Calculated properties

r2SCAN meta-GGA run on Hf2AuIn in P4/mmm finished: interband contribution to ε2 at 3 eV = 12, interband contribution to ε2 at 5 eV = 9.7